Simulation summary

Si(100)-(2×1), with one H on each dimer atom, etch step (*Si)2(*SiH)SiH + F2(g) → (*Si)(*SiH)SiHF + *SiF (F2 breaking the Si-Si back bond), 1.18 nm² cell by ωB97M-V//r2SCAN+rVV10 (remark: not checked against measurements) => reaction energy relative to the separated reactants -7.04 eV, ΔE (separated reactants → product, best site) -7.14 eV
Rh(CH₂CHCH₂)(CO)(a) → Rh(CH₂CHCH₂)(a) + CO(a) on the rhodium (211) surface by r2SCAN+rVV10//rev-vdW-DF2 (remark: this method puts whole depositions too far uphill; the slab's lower magnetic state isn't used) => reaction energy with each species adsorbed separately -0.01 eV
hydroxyl-terminated α-Al₂O₃(0001), 15.3 bridging OH per nm², reaction O-H* + O-SiH2I* → (O)2SiH2* + HI (later ligand exchange; following O-H* + SiH2I2 → O-SiH2I* + HI; the grafted Si is bonded to one O of the surface), 1.37 nm² surface cell by rev-vdW-DF2//r2SCAN+rVV10 (remark: not checked against measurements) => energy change of reaction to the separated products at the most favorable site identified 0.53 eV
reaction Ru(CH2CHCHCH2)(PhEt)* + O* → Ru(CH2CHCHCH)(PhEt)* + OH* on Ru(10-15), PhEt: ethylbenzene by rev-vdW-DF2 (remark: this method puts whole depositions too far uphill) => reaction energy with each species adsorbed separately -1.26 eV
α-cristobalite SiO₂(101) surface with 4.9 single silanols/nm², etch step (*CH2)SiF2(CH3) + HF(g) + NH3(g) → *CH3 + NH3(g) + SiF3(CH3)(g) (HF breaking the last Si-C back bond, with NH3 as the proton's relay), 1.63 nm² surface cell by rev-vdW-DF2//r2SCAN+rVV10 (remark: not checked against measurements) => relative energy of the separated products (separated reactants = 0) -1.10 eV, energy of the adsorbed products relative to the separated reactants -2.04 eV, desorption energy E_des of both gas-phase products 0.94 eV
conversion of Mo(NH₂)Cl₃* and H* to Mo(NH₂)Cl₂* and HCl* on the mixed Mo–N termination of β-Mo₂N(001) by r2SCAN+rVV10//rev-vdW-DF2 (remark: this method puts whole depositions too far uphill; may include the slab's own magnetism) => reaction energy with each species adsorbed separately 2.47 eV
the reaction SiClOCH3* → CH3O* + SiCl* on Si-terminated TaSi2(10-12) by optB88-vdW//rev-vdW-DF2 (remark: not checked against measurements) => reaction energy with each species adsorbed separately -0.46 eV
reaction between adsorbed Al(CH₃CH(CH₂)CH₃)3F and adsorbed TaF₄ that yields adsorbed Al(CH₃CH(CH₂)CH₃)2F and adsorbed Ta(CH₃CH(CH₂)CH₃)F₄ on the Al-terminated (110) surface of Al₃Ta by optB88-vdW//rev-vdW-DF2 (remark: this method puts whole depositions too far uphill) => reaction energy with each species adsorbed separately -0.06 eV
HfO₂ glass, reaction Hf-O + HCl → Hf-Cl + H-O of one molecule with one Hf-O bond, 3 typical bonds, averaged by rev-vdW-DF2 on r2SCAN+rVV10 geometries (remark: the same calculation in r2SCAN+rVV10 missed its lab check on reaction energies; a learned potential made the glass; the search is unsure in glasses with a metal; many such bonds gave no path; at some sites the attacked bond doesn't fully break; at some sites it includes a lasting rearrangement of the glass) => energy of reaction from the separated gas molecule and glass, negative when energetically favored 1.83 eV
hydrogenated a-SiC containing 42 atom % H (Si₄₀C₄₄H₆₀ supercell), reaction Si-H + H2O → Si-OH + H2 of one molecule with one Si-H bond, at one typical bond of length 1.48 Å, where the Si under attack is bound to H at 1.48 Å and three C at 1.92, 1.93 and 2.03 Å, and the departing H to 1 Si by rev-vdW-DF2 on r2SCAN+rVV10 geometries (remark: the same calculation in r2SCAN+rVV10 missed its lab check on reaction energies; the glass is a bond-switching model) => ΔE_rxn (vs. free molecule + empty glass, by-product removed to the gas phase, negative = favourable) -0.59 eV
reaction Ti(CH3)(Cp)* → Ti(CH3)* + (Cp)* on N/Ti-terminated TiN(100) by r2SCAN+rVV10//rev-vdW-DF2 (remark: this method puts whole depositions too far uphill) => reaction energy with each species adsorbed separately 1.96 eV
reaction CH2OH* → CH2* + OH* on Si/Ti-terminated C54-TiSi2(131) (axes a < b < c) by RPBE//rev-vdW-DF2 (remark: not checked against measurements) => reaction energy with each species adsorbed separately -1.52 eV
bare (110) face of tungsten, reaction [C2H5O]* + Hf(NMe2)4 → NMe2* + [C2H5O]Hf(NMe2)3 (Hf(NMe2)4 = tetrakis(dimethylamido)hafnium) at a full inhibitor layer of ethanol (bound by EtOH → C2H5O* + ½ H2; 6.7 per nm²), 1.48 nm² supercell by rev-vdW-DF2//r2SCAN+rVV10 (remark: not checked against measurements; the separated products may be too high) => overall energy change of reaction from isolated reactants to isolated products 0.98 eV
reaction ScI3* + H* → ScI2* + HI* on Sc/Si-terminated ScSi(010) (axes c < a < b) by rev-vdW-DF2 (remark: this method puts whole depositions too far uphill) => reaction energy with each species adsorbed separately 2.87 eV
fragmentation of surface-bound SiClN(C(CH₃)(NCH(CH₃)₂))(CH(CH₃)₂) into the adsorbates N,N'-diisopropylacetamidinate and SiCl on the cobalt/silicon-terminated (110) face of CoSi₂, iPr-amd: N,N'-diisopropylacetamidinate by optB88-vdW//rev-vdW-DF2 (remark: not checked against measurements) => reaction energy with each species adsorbed separately -0.51 eV
H-terminated Si(110), reaction H* + H* → H2(g) (recombinative desorption) at two top atoms that surface each other across a trough (Si-H and Ge-H), 1.25 nm² surface cell by RPBE//r2SCAN+rVV10 (remark: not checked against measurements) => net reaction energy to the desorbed, separated products 1.73 eV, reaction energy, final state = products on the surface before desorption 1.74 eV, desorption energy of the volatile product 0.00 eV